First-principles data

According to PET-OMAD-S (machine-learned potential), Nb<sub>8</sub>Pb (space group I4/mmm, No. 139) has a shear modulus (VRH average) of 32.23 GPa, a Young's modulus E in the Hill approximation of 89.90 GPa, an elastic stiffness constant C<sub>11</sub> of 168.8 GPa, an elastic stiffness constant C<sub>12</sub> of 136.1 GPa, an elastic stiffness constant C<sub>13</sub> of 115.2 GPa and an elastic stiffness constant C<sub>33</sub> of 213.7 GPa.

According to SevenNet-0 (machine-learned potential), Mn<sub>2</sub>NbO<sub>8</sub>Ta (space group P2, No. 3) has a shear modulus (VRH average) of 53.99 GPa, a Young's modulus E in the Hill approximation of 144.3 GPa, a Hill-averaged Poisson ratio of 0.337, a longitudinal sound velocity v<sub>l</sub> (polycrystalline) of 5.939 km/s, a speed of sound (shear waves, polycrystal) of 2.946 km/s and a Debye temperature from elastic constants of 437.6 K.